{"compound": "Hg3Ge3Si5O17", "space_group": "P1", "method": "r2SCAN meta-GGA", "V/N [A^3/atom]": 17.6}
{"compound": "cubic NaPaXe2Br6", "space_group": "#225", "method": "r²SCAN+rVV10", "V/N [A^3/atom]": 37.1}